crystal, space group, method, computed lowest direct bandgap [eV]
zinc blende BeS, "F-43m, cubic", GW (G₀W₀@PBE), 7.161